Simulation summary

We ran HISS on IrPTe [Pca21] and found that its calculated minimum vertical band gap is 2.464 eV and its hole conductivity effective mass (directional harmonic mean) is 0.333 m_e.